Ta2C (#164), iron in an interstitial position
functional: optB86b-vdW on r2SCAN geometries
μ(Fe): 0.93 μ_B

CoSi2 (Fm-3m), Fe migration by the interstitial mechanism
functional: optB86b-vdW on r2SCAN geometries
transition-state iron magnetic moment: 1.25 μ_B

Ti2N (#136), iron substitutional on nitrogen
functional: r²SCAN
μ(Fe): 0 μ_B
Ω_rel: 13.2 Å3
shortest iron-titanium distance: 2.18 angstrom

TiC (#225), iron diffusing by the vacancy mechanism, occupying the Ti lattice site, associated with a missing Ti atom
functional: optB86b-vdW on r2SCAN geometries
transition-state iron magnetic moment: 1.10 μ_B

TaB2 (#191), iron diffusing by the vacancy mechanism, occupying the Ta lattice site, associated with a missing Ta atom
functional: PBEsol on r2SCAN geometries
m_Fe, lowest-energy state: 0 μ_B

Ni2Si (#62), iron diffusing by the vacancy mechanism, Ni-substitutional, in a pair with V_Ni, axes chosen so that c > a > b
functional: PBEsol on r2SCAN geometries
transition-state iron magnetic moment: 0.71 μ_B

Pt (Fm-3m), solute Fe on the (111) surface, unreconstructed, with the B step (close-packed, with a triangular microfacet), on the vicinal (332) surface with terraces 12.8 Å wide, one Fe per 8.3 Å of step, with Fe in place of a step-edge Pt atom
functional: LDA on rescaled PBEsol geometries
μ(Fe): 3.1 μ_B